DFT results

tetragonal ZrHfSr$_{2}$O$_{6}$ (space group No. 123)
functional: r²SCAN
ΔH$_{f}$: -3.6 eV atom⁻¹